Within LDA, AuNi8 in I4/mmm is found to have a density of states within about 0.4 eV of the Fermi level of 1.620 states/eV per atom, a spin polarisation near the Fermi level of -57.65 % and a largest spin moment on one atom of 0.579 μB. Within r²SCAN, Al substituting for Ga (next to 6 Cd and 3 Gd) in GdCdGa in P31m (1 in 9) is found to have a density of states within about 0.4 eV of the Fermi level of 0.279 states/eV per atom, a spin polarisation near the Fermi level of 14.35 %, a net spin moment of the cell of 63.82 μB and a largest spin moment on one atom of 7.130 μB. Within AM05, neutral antisite Ta on the vanadium sublattice (Ta_V) (5-fold site) in Ge6Ta3V7 in P-62m (32 atoms per supercell) is found to have a density of states within about 0.4 eV of the Fermi level of 0.723 states/eV per atom. A neutral Ta monovacancy (V_Ta) in a sheet of PtSe6Ta2 (27 atoms per supercell) was studied in r2SCAN+D3(BJ)-ATM, where its density of states within about 0.4 eV of the Fermi level equals 0.197 states/eV per atom. Nb5CoRu5Pt in Imm2 was studied in PBEsol, where its density of states within about 0.4 eV of the Fermi level equals 0.921 states/eV per atom. A neutral Al monovacancy (V_Al) in Al3FeTi2 in P63/mmc (36 atoms per supercell) was studied in SOGGA (remark: doubtful: the result may owe much to the strain of another method's geometry), where its density of states within about 0.4 eV of the Fermi level equals 1.114 states/eV per atom. Within LDA, Cu-site Be (Be_Cu) (site 1 of 2) in famatinite-type AsCu3Se4 (sublattice concentration 1/12) is found to have a density of states within about 0.4 eV of the Fermi level of 0.437 states/eV per atom. Within r2SCAN-L, In3Pd2 in P-3m1 (remark: doubtful) is found to have a density of states within about 0.4 eV of the Fermi level of 0.322 states/eV per atom.